Computed values

compound  symmetry  case  theory  remark  result
OH/H-terminated Si(100)-(2×1) (one of each per dimer, all OH on the same side of the dimer row)  -  band of the bend of OH bonded to Si (mixed with the Si-O stretch of OH bonded to Si; 3 modes per cell) at the reacting site before the step O-H* + HfCl4 → O-HfCl3* + HCl, 1.2 nm² per periodic cell  r2SCAN+rVV10  not checked against measurements  integrated IR absorption intensity per cell, polarised along the surface normal 47 km/mol
gas-phase dissociative ionization e⁻ + La(NMe2)2(OH) → La(NMe2)(OH)⁺ + NMe2 + 2 e⁻  -  -  B2GP-PLYP-D3(BJ)//ωB97X-D3(BJ)  not checked against measurements  thermodynamic threshold energy at 0 K 8.11 eV
Mg3CdTe4  P-43m  Er on Cd's site, an ordered alloy  hybrid DFT (HSE06)  this method missed its lab check  highest thermodynamically stable charge state 1 e; lowest stable charge state 0.00 e
low-cristobalite SiO₂(101) with 4.9 single silanol groups per square nanometre  -  reaction O-H* + HfCp2Cl2 → O-Hf(C5H5)2Cl* + HCl (first ligand exchange), in-plane supercell area 1.63 nm²  RPBE//r2SCAN+rVV10  r2SCAN+rVV10 missed its lab check on barriers  reaction barrier, largest energy increase from a minimum to a saddle 1.14 eV; apparent barrier referenced to separated reactants 1.24 eV; reverse reaction barrier, largest minimum-to-saddle-point rise 0.67 eV
HfO2  -  recoiling Hf atom, monoclinic baddeleyite structure, axes a < b < c, β = 99°, bonded to 7 O, 192-atom cell at 0 K, kicked about 3° off [010], 38° from pointing at a bonded neighbour, on a line that passes 1.3 Å from the O atom 1.6 Å ahead  r2SCAN molecular dynamics  this method missed its lab check in oxides  TDE for any surviving defect 41.0 eV
heavily nitrogen-doped InP (F-43m, 1.2×10²¹ dopant atoms/cm³ on 6.25% of the phosphorus sites)  -  periodically repeated neutral impurity, at the pure host's r2SCAN+rVV10 lattice constants, SOC not included  LAK on r2SCAN geometries  not checked against measurements  ΔE_VBM (doped minus undoped, host cores aligned) -0.047 eV; spectral weight retained by the valence band edge 94 %; N share of the VB edge 3.0 %; shift of the conduction band minimum on doping, referenced to the host atomic cores -0.672 eV; spectral weight P_Km(k) of the conduction band edge state 74 %; N character of the CBM 6.0 %
hydroxylated h-La₂O₃(0001) with 10.0 OH nm⁻²  -  Cl atom (bonded to La of the surface; accepting 3 H bonds from O) of reacted Cl2 (split into 2 × Cl (on La)), adsorption density 0.83 nm⁻²  r2SCAN ΔSCF on r2SCAN+rVV10 geometries  not checked against measurements; one of several forms of this termination; the surface is metastable, as it has a lower form; other products may be lower; a little less sure, as it converged slowly  Cl 2p3/2 core-level shift with respect to Cl bound to another Cl in gaseous Cl₂ -6.87 eV; Cl 2p3/2 binding-energy shift due to final-state effects (relative to Cl bonded to Cl in Cl₂ gas) -1.86 eV
bare Mo(110)  -  surface Mo atom (bonded to 10 Mo, and to Al of the adsorbate; 0.1 Å below the adsorbate-free surface's top heavy atom) beside intact adsorbed AlMeCl2, coverage 0.89 per nm²  RPBE ΔSCF on r2SCAN+rVV10 geometries  its lab check passed, but had no case like this; at best metastable, as a reacted form is lower  Mo 3d5/2 core-level binding energy (CLBE, Fermi-level reference, aligned to one measured peak) 227.45 eV; Mo 3d5/2 binding energy shift relative to the substrate peak -0.45 eV